Calculated properties

PtS2/Ga2S3 heterobilayer with polar α-In2Se3-type Ga2S3, (1×1) on (1×1), polar sheet strained to be commensurate, on flipping its out-of-plane polarisation from away to towards PtS2
functional: rev-vdW-DF2 with spin-orbit coupling
remark: not checked against measurements
ΔVBO (PtS2 VBM − polar-layer VBM): -1.402 eV
change in conduction band offset (PtS2 CBM minus polar-layer CBM): -1.343 eV
change in the average electrostatic potential at the PtS2 atoms relative to that at the polar-layer atoms: 1.357 V

the gas-phase dissociative electron attachment e⁻ + Se(OH)(OiPr) → Se(OH) + OiPr⁻
functional: r2SCAN-D4//ωB97X-D3(BJ)
remark: not checked against measurements
minimum energy thermochemically required for the reaction at 0 K: 0.69 eV

amorphous In-Ga-Zn oxide (In:Ga:Zn = 1:3:2), In atom (neighbours O at 2.11, 2.14, 2.14, 2.16 and 2.35 Å; nearest metal Ga at 2.97 Å; 2.27 Å from the defect) at an O vacancy (charge +2; the missing O was bonded to 1 In, 1 Ga and 1 Zn; nearest metals Zn at 1.7 Å, Ga at 2.0 Å, In at 2.3 Å, Ga at 2.6 Å and Ga at 2.8 Å)
functional: LAK ΔSCF on r2SCAN geometries
remark: not checked against measurements; a learned potential made the glass; without the cell's charged background, about 0.2 eV higher per unit of positive charge
In 3d core-level binding energy shift relative to the In average in the defect-free film: 0.86 eV

carbon (C) (Fd-3m, #227), decohesion at a (111) layer of interstitial hydrogen atoms, 18.24 H atoms/nm² (1 per primitive in-plane cell), charge-neutral supercell, cleaved between atomic layers 1.54 Å apart
functional: r²SCAN
remark: the electronic state may change as the cut opens; the guests by themselves already part the crystal
largest site magnetic moment with the two halves pulled rigidly apart by 0.25 Å: 0.51 μB
largest site magnetic moment with the two halves pulled rigidly apart by 0.45 Å: 0.51 μB
largest site magnetic moment with the two halves pulled rigidly apart by 0.65 Å: 0.51 μB
largest site magnetic moment with the two halves pulled rigidly apart by 0.9 Å: 0.51 μB
largest site magnetic moment with the two halves pulled rigidly apart by 1.4 Å: 0.52 μB
largest site magnetic moment with the two halves pulled rigidly apart by 2.2 Å: 0.52 μB

a-ZrO2, reaction Zr-O + HCl → Zr-Cl + H-O of one molecule with one Zr-O bond, at a typical 2.18 Å bond making Zr–O–Zr angles of 102° and 103°, target Zr bonded to 7 O, leaving O to 3 Zr
functional: rev-vdW-DF2 on r2SCAN+rVV10 geometries
remark: the same calculation in r2SCAN+rVV10 missed its lab check on reaction energies; a learned potential made the glass; other bonds change too; the search is unsure in glasses with a metal; the molecule splits at another bond first; the attacked bond doesn't fully break
energy of reaction from the separated gas molecule and glass, negative when energetically favored: 1.05 eV

aqueous [Sb(OH)4(H2O)2]⁺, octahedral, singlet
functional: ωB97M-V/SMD//B3LYP-D4 with 12 explicit outer waters
mean sum of IAO partial charges on the outer water molecules: 0.46 e

diamond-cubic Ge (Fd-3m), Se on Ge's site, charge +1, 1 unpaired electron
functional: HSE
remark: from a small supercell, whose images affect the defect strongly
minimum principal value of the onsite force-constant tensor Φ_ii of the selenium atom: 5.6 eV/Å²
on-site force constant of Se along the intermediate principal axis: 5.6 eV/Å²
Se self-force constant along the stiffest principal axis: 6.7 eV/Å²

acetic acid adsorbed on hydroxylated monoclinic HfO2(-111), with 2.3 terminal OH, 2.3 bridging OH and 2.3 H2O per nm², adsorbed as the whole molecule, 0.76 per square nanometre
functional: r2SCAN+rVV10
remark: at best metastable, as a reacted form is lower in r2SCAN+rVV10
slab deformation energy: 0.40 eV
adsorbate deformation energy: 0.41 eV
interaction energy of adsorbate and substrate frozen in their adsorbed geometries: -2.33 eV
non-local van der Waals contribution to the adsorption energy: -0.30 eV

the gas-phase ligand exchange TiCl4 + Al(C2H5)3 → Ti(C2H5)Cl3 + Al(C2H5)2Cl
functional: PBE0-D3(BJ)//ωB97X-D3(BJ)
remark: not checked against measurements
singlet TS enthalpy at 298 K with respect to the isolated reactants (step 2 of 2): -30.3 kJ mol⁻¹

MgCl2(10-14), reaction MgBr2* → Mg vacancy + MgBr2(g) at a top Mg atom (originally bonded to 5 Cl), 1.56 nm² cell
functional: r2SCAN+rVV10
remark: not checked against measurements
desorption energy (E_des) of the etch product: 3.22 eV

CuAl (C2/m, #12), (110) surface, outer planes as cut: Cu/Al/Cu/Cu at depths of 0.0/0.4/0.6/1.0 Å, axes: 12.1 × 4.1 × 6.9 Å
functional: RPBE//rev-vdW-DF2
remark: not checked against measurements
WF: 4.2 eV

dimer-reconstructed Si(100)-(2×1) surface with each dimer atom capped by one Cl, etch step (*Si)GeCl3 + Cl(g) → *Si• + GeCl4(g) (Cl• breaking the last Ge-Si back bond, from the Ge side; once the site has reacted with 2 Cl2; Ge in place of the reacting Si atom), 1.18 nm² surface cell
functional: HSE06-D3(BJ)//r2SCAN+rVV10 with a CCSD(T) cluster correction
remark: this method missed its lab check on barriers; a lower path may exist; includes the strain of a crowded layer; semilocal DFT tends to lower or remove radicals' barriers; without the halogen atom's spin-orbit coupling
transition-state energy relative to the separated reactants: 0.44 eV

IGZO (InGaZnO4) (P2/m, #10), Sn_Ga–V_Zn center, ordered-cation model, ground-state structure for each q
functional: HSE
remark: not checked against measurements
ΔE^f (q = -1, E_F = E_v, hydrostatic, ΔV/V_0 = -1.5%): 100 meV
ΔE^f (q = -1, E_F = E_v, hydrostatic, ΔV/V_0 = +1.5%): -118 meV
ΔE_form (-2% biaxial strain, (001) plane, q = -1, E_F at VBM): 266 meV
ΔE_form (+2% biaxial strain, (001) plane, q = -1, E_F at VBM): -279 meV
change in defect formation energy at -1% strain under uniaxial stress along [100], charge state -1, Fermi level at the VBM: 44 meV
change in defect formation energy at +1% strain under uniaxial stress along [100], charge state -1, Fermi level at the VBM: -47 meV

wurtzite AlN with Sc on 16.7% of the cation sites, (0001) film at -2% biaxial strain, one quasi-random Al40Sc8N48 cell, uniform polarization reversal through the layered hexagonal structure
functional: r2SCAN+rVV10
remark: this method missed its lab check; real films switch at far lower fields
intrinsic E_c from the steepest slope of the path (forward): 39.2 MV/cm
ideal coercive field from the steepest point of the switching energy profile, backward: 39.4 MV/cm

rhodium aluminide (RhAl) (Pm-3m, #221), Al_Rh–V_Rh defect complex
functional: r²SCAN
remark: not checked against measurements
activation volume for migration: 7.5 Å3
attempt frequency from Vineyard theory: 90 THz
imaginary mode frequency at the transition state (absolute value): 3.9 THz

amorphous In-Ga-Zn oxide (In:Ga:Zn = 10:1:1), In atom (bonded to 5 O; to 4 O without the defect; 3.19 Å from the defect) at an O vacancy holding two H (charge +2; as one H on metal and a hydroxyl; the missing O was bonded to 3 In; nearest metals In at 1.8 Å, In at 2.3 Å, In at 2.3 Å, In at 3.2 Å and In at 3.6 Å)
functional: LAK on r2SCAN geometries
remark: such values missed their lab check, which had only other elements; a learned potential made the glass
quadrupole coupling constant C_Q of ¹¹⁵In: 200 MHz